When manganese aluminum (MnAl) [Pm-3m] (ε_[111] = -1.5%, uniaxial) is calculated with WC, the net moment is 0.9 μB per atom.